DFT results

ZrV2 (I41/amd), with +2.4% equibiaxial strain applied parallel to (001); DFT-PBEsol; density of states within about 0.4 eV of the Fermi level 1.790 states/eV per atom
OsO2 (P42/mnm), tantalum replacing osmium, 1/8 substitution; DFT-PBEsol; density of states within about 0.4 eV of the Fermi level 0.541 states/eV per atom
GaAl (R-3m), Hg substituting for Ga, 1 in 25; DFT (LDA) (remark: doubtful); density of states within about 0.4 eV of the Fermi level 0.365 states/eV per atom
Li3Ag (Fm-3m); optB88-vdW; density of states within about 0.4 eV of the Fermi level 0.349 states/eV per atom
MgPd5P (P4/mmm), copper replacing magnesium, 1/4 substitution; DFT (LDA); density of states within about 0.4 eV of the Fermi level 0.399 states/eV per atom
HfTiN2 (C2), bismuth replacing hafnium (site 3 of 3), 16.7% Bi-doped; optB88-vdW; density of states within about 0.4 eV of the Fermi level 0.424 states/eV per atom
CoNi2S4 (I41/amd), iron replacing cobalt, 1/4 substitution; DFT-PBE (remark: doubtful); density of states within about 0.4 eV of the Fermi level 0.558 states/eV per atom
3R-AgNiO2, neutral vacant oxygen site, periodic cell with 28 atoms; DFT-PBE; density of states within about 0.4 eV of the Fermi level 0.424 states/eV per atom; spin polarisation near the Fermi level 39.56 %; net spin moment of the cell 6.316 μB; largest spin moment on one atom 0.833 μB
Pd6InPb (P4/mmm); DFT-PBEsol (remark: doubtful); density of states within about 0.4 eV of the Fermi level 0.522 states/eV per atom
WNb3 (Pmmm), tantalum replacing niobium (site 1 of 3), 8.33% Ta doping, in-plane biaxial strain of -0.8%, (100) orientation (pseudocubic {110}); DFT-PBE; density of states within about 0.4 eV of the Fermi level 0.969 states/eV per atom
Ta2F (Fmmm), sulfur replacing fluorine, 1/12 substitution; DFT-r2SCAN; density of states within about 0.4 eV of the Fermi level 0.615 states/eV per atom
PdPt5GeSi5 (P4mm), neutral vacant silicon site (site 3 of 5), periodic cell with 48 atoms; r²SCAN+D3(BJ)-ATM; density of states within about 0.4 eV of the Fermi level 0.151 states/eV per atom
ThSbTe (P4/nmm), barium replacing thorium, 1/8 substitution; r²SCAN+D3(BJ)-ATM (remark: doubtful); density of states within about 0.4 eV of the Fermi level 0.334 states/eV per atom
Mg3ZnSe4 (Pm-3m); SCAN (remark: doubtful); density of states within about 0.4 eV of the Fermi level 0.038 states/eV per atom
AgCuAl2 (P4mm); DFT-PBE (remark: doubtful); density of states within about 0.4 eV of the Fermi level 0.394 states/eV per atom
AgCuAl6 (P4/mmm), Pt substituting for Cu, 1 in 4; DFT-PBE; density of states within about 0.4 eV of the Fermi level 0.349 states/eV per atom
Mo3CrN4 (P-6m2); DFT-r2SCAN (remark: doubtful); density of states within about 0.4 eV of the Fermi level 0.517 states/eV per atom
Pt3Te2Se4 (C2/m); vdW-DF-C09; density of states within about 0.4 eV of the Fermi level 0.321 states/eV per atom
Zr3Ta2C5 (C2/m), neutral vacant carbon site (site 2 of 3), periodic cell with 30 atoms; DFT-r2SCAN; density of states within about 0.4 eV of the Fermi level 0.243 states/eV per atom
PbSi3Ge4 (P-4m2); revPBE; density of states within about 0.4 eV of the Fermi level 0.082 states/eV per atom
ZrW2 (I41/amd), under -2.4% of biaxial strain in the (001) plane; DFT-PBEsol; density of states within about 0.4 eV of the Fermi level 0.488 states/eV per atom
InBAsBi (R3m), Se substituting for Bi, 14.3% Se; DFT-r2SCAN (remark: doubtful); density of states within about 0.4 eV of the Fermi level 0.132 states/eV per atom
PtHgSn (F-43m); DFT-PBE; density of states within about 0.4 eV of the Fermi level 0.427 states/eV per atom
Ga2PSb (R3m); LAK; density of states within about 0.4 eV of the Fermi level 0.025 states/eV per atom